FePtAuNi in Pmmm | PBE | electronic DOS in a window of about ±0.4 eV centered on the Fermi energy: 0.988 states/eV per atom | maximum atom-resolved spin moment: 3.196 Bohr magnetons